First-principles data

a-SiO2 after densification, one triplet O2 molecule, at one cell's bottleneck, in a ring of 9 Si and 9 O atoms, centred 2.08 Å from the nearest atom of the undisturbed glass, closest contact O to O 2.34 Å, at the transition state by r²SCAN+rVV10 (remark: the glass is a bond-switching model; the search can miss sites where the gas takes an electron or reacts; a lower path may be missing) → q_Bader(molecule) -0.06 e, fraction of the gas-phase spin moment remaining localized on the molecule 0.97, internuclear distance of the molecule's bond 1.226 Å, largest atomic displacement u_max (glass atoms only) 0.43 Å, glass strain energy 0.61 eV